We ran r²SCAN+D3(BJ) on Se<sub>6</sub>Ti<sub>2</sub>Zr (No. 148) ((0001)-plane biaxial strain: +3%) and found that its lattice constant a is 6.472 Å, its lattice constant c is 17.92 Å, its density is 5.064 g/cm³, its mean distance to the nearest neighbour is 2.596 Å, its shortest distance from Se to its first shell of neighbours is 2.585 Å and its longest distance from Se to its first shell of neighbours is 2.690 Å.
When CaGaP (P4/nmm) is calculated with hybrid DFT (HSE06), the formation energy is -0.76 eV/atom.
We ran DFT (r2SCAN) on Cd5S4Se (I-4) and found that its electron effective mass is 0.14 m_e.
We ran r²SCAN+rVV10 on AgPd<sub>5</sub>Se (No. 123) and found that its volume is 16.1 Å³/atom.
We ran DFT (r2SCAN) on ordered PbGe<sub>0.5</sub>Sn<sub>0.5</sub> (No. 166) and found that its density of states within about 0.2 eV of the Fermi level is 0.178 states/eV per atom.
When RuTa<sub>3</sub> (No. 63) is calculated with DFT (r2SCAN), the electron-phonon coupling constant λ is 0.287 and the electrons' mean free path at 300 K is 11.58 nm.
We ran hybrid DFT (HSE06) on ordered Sc<sub>0.75</sub>In<sub>0.25</sub>N (No. 47) ((010)-plane biaxial strain: +2.4%) and found that its theoretical band gap is 1.75 eV.
When Mn<sub>4</sub>ScTi (No. 216) ((111)-plane biaxial strain: -2%) is calculated with DFT (r2SCAN) (remark: doubtful), the magnetic moment is 0.58 μB/atom.
When CGeZr<sub>2</sub> (No. 166) is calculated with hybrid DFT (HSE06), the theoretical band gap is 0.00 eV.
When AuRuZnZr (No. 47) is calculated with hybrid DFT (HSE06), the lowest optical phonon at the zone centre (negative if imaginary) is 108.2 cm⁻¹.
When BrCl<sub>2</sub>I<sub>3</sub>Li<sub>6</sub> (No. 1) is calculated with DFT (PBEsol), the volume is 26.3 Å³/atom.
When Pb2Nb2O7 (C2/m) is calculated with DFT (PBEsol), the formation energy is -2.15 eV/atom.
When ZrRuFeSn (F-43m) (+2.4% uniaxial strain along [110]) is calculated with DFT (PBEsol), the volume is 15.7 Å³/atom.
We ran SevenNet-l3i5 (machine-learned potential) on NbO<sub>6</sub>SnTa (No. 8) and found that its formation energy is -2.36 eV/atom.
When In<sub>2</sub>NSc<sub>2</sub> (No. 166) is calculated with DFT (PBEsol), the bulk modulus is 92 GPa.
We ran rVV10 on F<sub>8</sub>Pb<sub>2</sub>Ti (No. 12) (using the Sn<sub>2</sub>TiF<sub>8</sub> cell parameters) and found that its lowest optical phonon at the zone centre (negative if imaginary) is 49.52 cm⁻¹.
We ran hybrid DFT (HSE06) on Al<sub>3</sub>AsPSb (No. 156) and found that its theoretical band gap is 1.12 eV.
We ran mBEEF on Nb<sub>4</sub>Ta<sub>3</sub> (No. 139) (+1.5% biaxial strain parallel to (110), zero out-of-plane strain) and found that its density of states within about 0.2 eV of the Fermi level is 1.553 states/eV per atom.
We ran PET-OMAD-S (machine-learned potential) on CrIr (No. 51) and found that its volume is 12.6 Å³/atom.
When Ca<sub>2</sub>PbSe<sub>3</sub>SrTe (No. 6) is calculated with AM05, the volume is 29.1 Å³/atom.
When PbPt<sub>3</sub>Si<sub>2</sub>Ti<sub>3</sub> (No. 44) is calculated with DFT (r2SCAN) (remark: without LO-TO splitting), the highest zone-center phonon is 349 cm-1.
When PdPtSn<sub>6</sub>Sr<sub>2</sub> (No. 38) is calculated with DFT (r2SCAN), the density of states within about 0.4 eV of the Fermi level is 0.329 states/eV per atom, the highest zone-centre vibration of the computed cell is 193.2 cm⁻¹ and the energy of mixing from SrPdSn3 and SrPtSn3 in the I4mm structure is 0.876 meV/atom.
When barium aluminum tantalate (No. 225) is calculated with DFT (LDA), the lowest optical phonon at the zone centre (negative if imaginary) is 142.5 cm⁻¹.
We ran DFT (PBEsol) on CdInSbSe (R3m) and found that its volume is 31.6 Å³/atom.
When CoLa (No. 63) is calculated with MACE-MPA-0 (machine-learned potential), the volume is 22.4 Å³/atom.
When AlRbSi (No. 187) is calculated with AM05, the formation energy is 0.00 eV/atom.
When KNaO<sub>4</sub>Zn<sub>3</sub> (No. 8) is calculated with DFT (PBEsol) (remark: doubtful), the hole mass (harmonic mean over directions) is 1.040 m_e.
We ran DFT (PBEsol) on As<sub>2</sub>B<sub>2</sub>InSb (No. 44) and found that its bulk modulus is 90 GPa.
We ran vdW-DF2 on vanadium disulfide (No. 166) and found that its theoretical band gap is 0.00 eV.
We ran AM05 on Au<sub>3</sub>In<sub>2</sub>Ni (No. 164) and found that its volume is 17.2 Å³/atom.
When Al<sub>4</sub>Ba (No. 139) is calculated with TPSS, the density of states within about 0.2 eV of the Fermi level is 0.270 states/eV per atom.
When Cu<sub>2</sub>MgSSe<sub>3</sub>Sn (No. 8) is calculated with DFT (PBEsol), the volume is 22.7 Å³/atom.